hydrogen transfer from adsorbed SiH₃N(C(CH₃)(NCH₃))(CH₃) to the Co/Si-terminated CoSi₂(110) surface leaving adsorbed SiH₂N(C(CH₃)(NCH₃))(CH₃) by rev-vdW-DF2 (remark: not checked against measurements) → reaction energy E_rxn, non-interacting separate adsorbates -1.42 eV
the reaction N2H4* → 2 NH2* on Ru(0001) precovered with 1.3 hfac per nm², 1.59 nm² cell, hfac: hexafluoroacetylacetonate by optB88-vdW//rev-vdW-DF2 (remark: not checked against measurements) → reaction energy E_rxn, non-interacting separate adsorbates -1.03 eV
splitting of adsorbed SiHBr₂ into adsorbed SiBr₂ and one hydrogen adatom on the silicon-terminated (210) face of HfSi (axis lengths b < c < a) by RPBE//rev-vdW-DF2 (remark: not checked against measurements) → reaction energy E_rxn, non-interacting separate adsorbates 0.25 eV
decomposition Al(CH₃)ClI* → AlClI* + CH₃* on CuAl(001) in its η2 phase (Al/Cu-terminated, axes b < c < a) by r2SCAN+rVV10//rev-vdW-DF2 (remark: this method puts whole depositions too far uphill) → reaction energy E_rxn, non-interacting separate adsorbates 0.31 eV
a-Si₃N₄ with 4.3 NH₂/nm² and 4.3 NH/nm², etch step (*N)2(*NH)Si(NH2) + HF(g) + H2O(g) → (*N)2SiF(NH2)···*NH2 + H2O(g) (HF adding across the Si-N back bond (to *NH), with H2O as the proton's relay), at the Si that starts bonded to N at 1.71, N at 1.71, N at 1.81 and N at 1.85 Å, 1.16 nm² cell by HSE06-D3(BJ)//r2SCAN+rVV10 (remark: not checked against measurements; its edge-sharing tetrahedra may be unusually reactive; one patch of a glass that a learned potential made; one site of one small amorphous model; other bonds change too; the surface is metastable, as it has a lower form) → ΣE(isolated products) − ΣE(isolated reactants) -2.66 eV
the reaction Cu(cod)* → Cu(cyclo[CH2CH2CHCHCH2CHCHCH])* + H* on Al/Cu-terminated θ-CuAl2(101), cod: 1,5-cyclooctadiene by optB88-vdW//rev-vdW-DF2 (remark: this method puts whole depositions too far uphill) → reaction energy E_rxn, non-interacting separate adsorbates 0.07 eV
amorphous SiOCN with 11% H (modelled as Si40O40N18C10H14), reaction Si-N + H2S → Si-SH + H-N of one molecule with one Si-N bond, at one 1.74 Å bond picked as typical, with the attacked Si bonded to 3 O and 1 N, and the leaving N to 1 H and 2 Si at angles of 107° and 139° to the bond by rev-vdW-DF2 on r2SCAN+rVV10 geometries (remark: the same calculation in r2SCAN+rVV10 missed its lab check on reaction energies; the glass is a bond-switching model; the attacked bond doesn't fully break) → E(product) − E(empty glass) − E(free molecule) 1.40 eV
fluorinated α-Al2O3(0001), with 15.3 F per nm², ligand transfer F* + AlCl(CH3)2 → CH3* + AlFCl(CH3), which hands CH3 to a top Al atom (originally bonded to 3 O and 3 F; already with 2 CH3 in place of as many F), 1.37 nm² cell by RPBE//r2SCAN+rVV10 (remark: not checked against measurements; a surface atom is also pulled from its site; other bonds change too) → energy change of reaction, separated reactants to products after desorption 0.32 eV, ΔE_rxn (separated reactants → adsorbed products, before desorption) 0.08 eV, reaction energy of the product desorption step 0.24 eV
CH₂C(CH₂)NC(CH₂)N(ads) → CH₂C(CH₂)N(ads) + CH₂CN(ads) on NiSi(010) (Ni–Si termination, axis order b < a < c) by rev-vdW-DF2 (remark: not checked against measurements; the surface itself rearranges) → reaction energy E_rxn, non-interacting separate adsorbates -0.34 eV
surface step Ir(CH₂CHCH₂)₃* + O* → Ir(CH₂CHCH₂)₂(CH₂CHCH)* + OH* on the (100) face of iridium by r2SCAN+rVV10//rev-vdW-DF2 (remark: this method puts whole depositions too far uphill) → reaction energy E_rxn, non-interacting separate adsorbates -4.19 eV
amorphous Si2N2O with 1.7 NH2, 3.4 OH and 3.4 NH per nm², etch step (*NH)(*O)SiF2 + HF(g) + H2O(g) → (*NH)SiF3 + *OH + H2O(g) (HF breaking the Si-O back bond, with H2O as the proton's relay; once the site has reacted with 1 HF), at the Si that starts bonded to F at 1.58, F at 1.60, O at 1.62 and N at 1.68 Å, whose 1.62 Å bond breaks, 1.18 nm² cell by r2SCAN+rVV10 (remark: not checked against measurements; its edge-sharing tetrahedra may be unusually reactive; one patch of a glass that a learned potential made; one site of one small amorphous model; the surface is metastable, as it has a lower form) → ΣE(isolated products) − ΣE(isolated reactants) -0.33 eV, ΔE (separated reactants → adsorbed products) -0.93 eV
the reaction HCOOH* → CHOH* + O* on Mo(110) precovered with 1.7 (CH3)3CN per nm², 1.75 nm² cell by optB88-vdW//rev-vdW-DF2 (remark: not checked against measurements) → reaction energy E_rxn, non-interacting separate adsorbates -1.17 eV
α-cristobalite SiO₂(101) with a single-silanol density of 4.9 nm⁻², reaction O-GeI3* + H → O-GeI2* + HI (ligand's removal by a hydrogen atom; following O-H* + GeI4 → O-GeI3* + HI; the grafted Ge is bonded to one O of the surface), 1.63 nm² cell by RPBE//r2SCAN+rVV10 (remark: not checked against measurements) → final-state energy with the by-product desorbed, referenced to the isolated reactants -1.19 eV, energy of the adsorbed products relative to the separated reactants, prior to desorption -1.07 eV, energy cost of releasing the product molecule from the surface into the gas phase -0.12 eV
reaction Al(C2H5)2(Cp)* → Al(C2H5)2* + (Cp)* on Al-terminated Ni2Al3(10-11) by optB88-vdW//rev-vdW-DF2 (remark: this method puts whole depositions too far uphill; an adsorbate's ring lies on the surface, and has nearly left its metal) → reaction energy E_rxn, non-interacting separate adsorbates -0.45 eV
the reaction SiH4* → SiH3* + H* on Co/Si-terminated CoSi(100) precovered with 1.9 (EtCp) per nm², 1.56 nm² cell by rev-vdW-DF2 (remark: not checked against measurements; it may split as it lands) → reaction energy E_rxn, non-interacting separate adsorbates -0.34 eV
reaction SiH2I2* → SiHI2* + H* on Si-terminated MnP-type RhSi(011) (axes b < a < c) precovered with 4.4 PF3 per nm², 1.58 nm² cell by rev-vdW-DF2 (remark: not checked against measurements) → reaction energy E_rxn, non-interacting separate adsorbates -0.16 eV